Formula & Symmetry & System & Method & Remark & Result \\
\hline
MgLa$_{2}$MnO$_{6}$ (magnesium lanthanum manganese oxide) & R-3 & copper on the magnesium site, substituted fraction x = 1/4 & PBEsol & doubtful & total magnetic moment per cell 11 μB; maximum site-projected spin moment 2.475 μB \\
VAl4O7 & Cmcm & neutral V vacancy, 48-atom cell & r2SCAN+D3(BJ) & - & total magnetic moment per cell 7 μB; maximum site-projected spin moment 2.041 μB \\
CsRb3Zn2Sn2 & Pm & Li substituting for Zn, 1 in 8 & r2SCAN & - & total magnetic moment per cell 0.997 μB; maximum site-projected spin moment 0.098 μB \\
ordered InCl$_{0.25}$I$_{0.75}$ & Cmmm & cadmium on the indium site (next to 1 Cl and 5 I), substituted fraction x = 1/16 & DD-r2SCANH & - & total magnetic moment per cell 1 μB; maximum site-projected spin moment 0.357 μB \\
InGa$_{6}$As$_{4}$Sb$_{3}$ & P1 & neutral antimony-on-gallium antisite (site 2 of 6), supercell size: 28 atoms & B1WC & - & total magnetic moment per cell 0.000 μB; maximum site-projected spin moment 0.000 μB \\
CdGeN$_{2}$ (cadmium germanium nitride) & I-42d & silver on the cadmium site, Ag doping level: 6.25% & PBEsol & - & total magnetic moment per cell 1 μB; maximum site-projected spin moment 0.258 μB \\
BaCo$_{3}$NiO$_{8}$ (barium cobalt nickel oxide) & R-3m & iridium on the nickel site, substituted fraction x = 1/4 & r2SCAN & - & total magnetic moment per cell 5 μB; maximum site-projected spin moment 0.645 μB \\
Hf2ZrS4Se2 & - & Nb substituting for Zr in a sheet, 1 in 4 & r2SCAN+rVV10 & - & total magnetic moment per cell 1 μB; maximum site-projected spin moment 0.588 μB \\
GdCuOSe & P4/nmm & arsenic on the selenium site, substituted fraction x = 1/8 & vdW-DF2 & doubtful & total magnetic moment per cell 55.67 μB; maximum site-projected spin moment 6.732 μB \\
cubic spinel MgV$_{2}$O$_{4}$ & - & chromium on the magnesium site, substituted fraction x = 1/4 & HISS & not the ground state & total magnetic moment per cell 20 μB; maximum site-projected spin moment 3.204 μB \\
stibnite antimony trisulfide & - & copper on the antimony site (5-fold site), substituted fraction x = 1/16 & TASK & - & total magnetic moment per cell 1.993 μB; maximum site-projected spin moment 0.534 μB \\
Sc$_{3}$In$_{2}$AlN$_{6}$ (scandium indium aluminum nitride) & P2/m & neutral indium monovacancy, supercell size: 24 atoms & r2SCAN & doubtful: the moment doesn't fit the electron count, so bands are partly filled on this k-mesh & total magnetic moment per cell 2.881 μB; maximum site-projected spin moment 0.486 μB \\
InGaSSe & C2/m & lead on the gallium site, substituted fraction x = 1/6 & LDA & doubtful: the moment doesn't fit the electron count, so bands are partly filled on this k-mesh & total magnetic moment per cell 0.785 μB; maximum site-projected spin moment 0.122 μB \\
MgVO$_{2}$ (magnesium vanadium oxide) & I4$_{1}$/amd & calcium on the magnesium site, substituted fraction x = 1/8 & PBEsol & doubtful & total magnetic moment per cell 0.125 μB; maximum site-projected spin moment 2.076 μB \\
Ir-In compound Ir$_{3}$In$_{7}$ & Im-3m & neutral iridium-on-indium antisite (7-fold site), supercell size: 40 atoms & PBEsol & doubtful & total magnetic moment per cell 0.464 μB; maximum site-projected spin moment 0.133 μB \\
Pb$_{2}$CdTe$_{3}$ (lead cadmium telluride) & P-3m1 & neutral tellurium monovacancy (next to 3 Cd and 3 Pb), supercell size: 24 atoms & TASK & - & total magnetic moment per cell 0.014 μB; maximum site-projected spin moment 0.001 μB \\
β-bismuth tantalate & - & nickel on the bismuth site (site 2 of 2), Ni doping level: 25% & r2SCAN & - & total magnetic moment per cell 1 μB; maximum site-projected spin moment 0.793 μB \\
Mn$_{3}$Cu$_{4}$Ge$_{2}$ (manganese copper germanide) & P-62m & arsenic on the germanium site, substituted fraction x = 1/6 & BEEF-vdW & doubtful & total magnetic moment per cell 28.71 μB \\
K$_{2}$MgCl$_{2}$I$_{2}$ & I4/mmm & sulfur on the chlorine site, substituted fraction x = 1/10 & SCAN+rVV10 & - & total magnetic moment per cell 0.999 μB; maximum site-projected spin moment 0.459 μB \\
Bi3SbO7 & P-1 & Cd substituting for Bi (6-fold site), 1 in 12 & v2-sregTM & - & total magnetic moment per cell 1.029 μB; maximum site-projected spin moment 0.169 μB \\
La$_{3}$BiO$_{6}$ (lanthanum bismuth oxide) & R-3 & bromine on the oxygen site (site 2 of 2), substituted fraction x = 1/24 & r2SCAN+D3(BJ) & - & total magnetic moment per cell 1 μB; maximum site-projected spin moment 0.128 μB \\
BeP$_{2}$ (beryllium diphosphide) & C2/c & lead on the phosphorus site (site 1 of 5), substituted fraction x = 1/16 & r2SCAN & doubtful & total magnetic moment per cell 0.111 μB; maximum site-projected spin moment 0.014 μB \\
M-type LuTaO4 & C2/c & Cr substituting for Lu, 1 in 4 & PBEsol & - & total magnetic moment per cell 3 μB; maximum site-projected spin moment 2.488 μB \\
Cd$_{2}$Hg$_{2}$ZnS$_{5}$ (cadmium mercury zinc sulfide) & I-4m2 & arsenic on the sulfur site (next to 2 Hg and 2 Zn), As doping level: 20% & TASK & doubtful & total magnetic moment per cell 0.333 μB; maximum site-projected spin moment 0.144 μB \\